Calculated properties

Within r²SCAN, ordered In₀.₂₅Ga₀.₅Al₀.₂₅As [Pmm2, no. 25] is found to have a density of 4.998 g/cm³, a mean distance to the nearest neighbour of 2.483 Å, a lattice constant a of 4.079 Å, a lattice constant b of 4.083 Å, a lattice constant c of 11.59 Å and a mean distance from the As site to its 4 nearest neighbours of 2.504 Å.
ScLa [P3̄m1, no. 164] was studied in r²SCAN, where its density of states within about 0.2 eV of the Fermi level equals 1.502 states/eV per atom, its mean Fermi velocity equals 2.144 10⁵ m/s, its Drude plasma energy (mean over directions) equals 3.361 eV, its Drude plasma energy (in the basal plane) equals 3.505 eV, its Drude plasma energy (along c) equals 3.052 eV and its resistivity times mean free path, ρλ (mean over directions) equals 14.11 10⁻¹⁶ Ω m².
PbGe₄S₂Se₃ [R3m, no. 160] was studied in r²SCAN, where its lowest optical phonon at the zone centre (negative if imaginary) equals 31.61 cm⁻¹.
ordered HgBe₂S₁.₅Se₁.₅ [P3m1, no. 156] was studied in r²SCAN, where its electron effective mass equals 0.25 m_e.
Mg₂ZnN₂ [I4/mmm, no. 139] (uniaxial ε_[100] = +2%, ε⊥ = 0) was studied in PBE0-1/3, where its computed smallest direct gap equals 2.662 eV.
Within MACE-MPA-0 (machine-learned potential), LiOsF6 [P312] is found to have a volume of 13.6 Å³/atom.
NiZrF6 [Fm-3m] (+1.5% biaxial strain in the (001) plane) was studied in PBE0-1/3, where its computed band gap equals 8.94 eV.
ZrIr₂Zn [P4/mmm, no. 123] (+0.75% (110) biaxial strain) was studied in PET-OMat-S (machine-learned potential) (remark: without LO-TO splitting), where its highest zone-center phonon equals 207 cm-1.
Within PET-OMAD-S (machine-learned potential), Cs2HgGeSe4 [I-42m] (-3.6% uniaxial strain along [110]) is found to have an energy relative to the unstrained cell of 2.014 meV/atom and a uniaxial stress, positive in tension of -0.632 GPa.
Ti₂V₂NiZn [I4̄m2, no. 119] was studied in GGA-PBEsol, where its volume equals 13.8 Å³/atom.
Within optB88-vdW, Ir₂Pt [I4/mmm, no. 139] is found to have a density of states within about 0.2 eV of the Fermi level of 1.321 states/eV per atom and a mean Fermi velocity of 4.530 10⁵ m/s.
Within HSE, Na2BaSrP2 [P-4m2] is found to have a computed smallest direct gap of 2.027 eV.
Within PBEsol+DMFT, rhodium monophosphide [P6₃/mmc, no. 194] is found to have a largest lasting moment of a d shell in the paramagnet of 0.058 μB, a largest instantaneous moment of a d shell of 1.188 μB and a mass enhancement of the quasiparticles of 1.061.
Within LDA, iridium monosilicide [P4/nmm, no. 129] is found to have a density of states within about 0.2 eV of the Fermi level of 0.612 states/eV per atom and a mean Fermi velocity of 4.975 10⁵ m/s.
Ta₂Ti₄CN₂ [C2, no. 5] was studied in HSE12s, where its density of states within about 0.2 eV of the Fermi level equals 0.514 states/eV per atom.
Within OFR2, GaAlIn2PAs3 [Pmm2] is found to have a formation energy of -0.38 eV/atom.